{"formula": "interstitial O close to the interfaces between SiO2 and both polar basal faces of 4H-SiC (model 3)", "case": "SiO2/4H-SiC(0001) Si-face interface 1, 1.0 Å into the amorphous SiO2, neighbours 2 Si at q = 0 and 2 Si at q = -2", "xc": "HSE", "remark": "one site in one model; its rebonding leaves an atom further out short of a bond; the defect moves or rebonds away from this site; this method missed its lab check", "effective electron correlation energy, U_eff, of the defect in charge state -1 [eV]": -1.32}
{"formula": "Au-doped Σ19 (116)[1-10] symmetric tilt grain boundary in bcc Mo", "case": "Mo substitutional site, 1.6 Å off the boundary plane, 1 solute/0.61 nm²", "xc": "r²SCAN", "remark": "this method missed its lab check", "solute segregation energy, referenced to a substitutional site in bulk Mo (negative values favour segregation) [eV]": -1.36}
{"formula": "single Co atom adsorbed on Ni(100)", "xc": "RPBE", "remark": "the same calculation in r2SCAN+rVV10 missed its lab check on metal adatoms", "E_ads (vs. isolated atom, negative = bound) [eV]": -3.555}
{"formula": "the reaction SiH3N(CH3)2* → SiH2N(CH3)2* + H* on Si-terminated CoSi2(111) precovered with 3.6 N(CH3)2 per nm²", "case": "1.12 nm² cell", "xc": "r2SCAN+rVV10//rev-vdW-DF2", "remark": "the same calculation in rev-vdW-DF2 missed its lab check on clean surfaces' barriers; it binds differently on the clean surface; the clean surface's value is doubtful", "change in transition-state energy from the clean surface, with both energies relative to the gas [eV]": 1.08}